## WMoS₂Te₂ in Cm
GLLB-SC results
hole effective mass (harmonic mean over directions): 1.462 mₑ

## ScCl₃ in R3̄, 2D slab, 1 monolayer
PBE+D3(BJ) results
remark: doubtful
hole effective mass (harmonic mean over directions): 0.858 mₑ

## Ba₃Zn₃As₂TeO₁₄ in P321
PBE results
hole effective mass (harmonic mean over directions): 3.760 mₑ

## WMoTeSSe₂ in Pm
optB88-vdW results
hole effective mass (harmonic mean over directions): 1.058 mₑ

## beta-ZrNI, 2D slab, 2-layer stack
PBE+D3(BJ) results
hole effective mass (harmonic mean over directions): 0.466 mₑ

## ZrSiN₂O in Cm
LDA results
hole effective mass (harmonic mean over directions): 1.441 mₑ

## TiGeSi2N4O2 in P1
r2SCAN+D3(BJ)-ATM results
remark: doubtful
hole effective mass (harmonic mean over directions): 3.249 mₑ

## rhombohedral SbI₃ in R3̄
PBE+D3(BJ) results
hole effective mass (harmonic mean over directions): 1.127 mₑ

## Ti₄Pt₄Sn₃Pb in P4̄3m
PBEsol results
hole effective mass (harmonic mean over directions): 0.703 mₑ
G_VRH: 57.01 GPa
modulus of elasticity (Hill average): 151.6 GPa
Γ-point frequency of the computational cell's topmost phonon branch: 259.8 cm^-1
energy relative to the composition-weighted average of TiPtSn and TiPtPb in their F4̄3m forms: -0.356 meV per atom
ν_H: 0.329

## AlInGaAs3 in Cc
PBEsol results
hole effective mass (harmonic mean over directions): 0.102 mₑ
energy relative to the composition-weighted average of In₂GaAs₃ and Al₂GaAs₃ in their Imm2 forms: 1.153 meV per atom

## InGa₂Al₃P₆ in Cm
PBEsol results
hole effective mass (harmonic mean over directions): 0.267 mₑ

## ScInAl₂O₆ in R3
PBE results
hole effective mass (harmonic mean over directions): 2.027 mₑ
G_VRH: 95.48 GPa
modulus of elasticity (Hill average): 241.9 GPa
Γ-point frequency of the computational cell's topmost phonon branch: 666.3 cm^-1
energy relative to the composition-weighted average of InAlO₃ and ScAlO₃ in their R3c forms: 4.395 meV per atom
ν_H: 0.267

## CuAg₃Br₄ in P4̄3m
PBEsol results
hole effective mass (harmonic mean over directions): 0.444 mₑ
G_VRH: 5.18 GPa
modulus of elasticity (Hill average): 14.90 GPa
Γ-point frequency of the computational cell's topmost phonon branch: 157.4 cm^-1
energy relative to the composition-weighted average of AgBr and CuBr in their F4̄3m forms: 2.439 meV per atom
ν_H: 0.439

## Y2TiNiO6 in P21/c
PBE results
remark: doubtful
hole effective mass (harmonic mean over directions): 1.228 mₑ

## In₃GaSe₃S in Pm
PBE+D3(BJ) results
hole effective mass (harmonic mean over directions): 0.140 mₑ

## In₈SeS₇ in Cm
PBEsol+D3 results
hole effective mass (harmonic mean over directions): 0.264 mₑ
energy relative to the composition-weighted average of InS and InSe in their Pnnm forms: 3.410 meV per atom

## WMoTe₄ in Pmma, 2D slab, 1 monolayer
rev-vdW-DF2 results
hole effective mass (harmonic mean over directions): 0.547 mₑ

## ScIn2N3 in Cc
PBE results
remark: doubtful
hole effective mass (harmonic mean over directions): 1.198 mₑ

## YAl₃F₁₂ in Im3̄m
PBE results
remark: doubtful
hole effective mass (harmonic mean over directions): 4.445 mₑ

## AlIn₂Ga₃N₆ in C2/m
LDA results
hole effective mass (harmonic mean over directions): 0.592 mₑ

## Cd₃SSeTe in Imm2
PBE+D3 results
hole effective mass (harmonic mean over directions): 0.180 mₑ

## TlBiSeTe in R3m
r2SCAN results
hole effective mass (harmonic mean over directions): 0.123 mₑ

## wurtzite-derived Zn₃MoN₄
PBEsol+U results
hole effective mass (harmonic mean over directions): 1.509 mₑ

## Al₃In₅O₁₂ in P1
PBEsol results
remark: doubtful
hole effective mass (harmonic mean over directions): 2.829 mₑ

## Ba₂HfZrO₆ in P4/mmm
mBJ results
remark: doubtful
hole effective mass (harmonic mean over directions): 1.468 mₑ

## MgCdS₂O₈ in Amm2
r2SCAN+D4 results
remark: doubtful
hole effective mass (harmonic mean over directions): 2.949 mₑ

## NbSeSBr₂ in P1̄
LDA results
hole effective mass (harmonic mean over directions): 2.150 mₑ

## GeSn2S3Se3 in Cm, sheet, 1 layer
LDA results
hole effective mass (harmonic mean over directions): 0.544 mₑ

## La₂ScInO₆ in P2₁/c
r2SCAN+rVV10 results
hole effective mass (harmonic mean over directions): 1.165 mₑ

## hexagonal MoTe₂, 2D slab, 3-layer stack
vdW-DF-cx results
hole effective mass (harmonic mean over directions): 1.743 mₑ

## Al₂In₂BP₅ in Cm
PBE results
hole effective mass (harmonic mean over directions): 0.259 mₑ

## HfZrS₄ in P2/m, 2D slab, 1 monolayer
PBE+D3(BJ) results
hole effective mass (harmonic mean over directions): 0.254 mₑ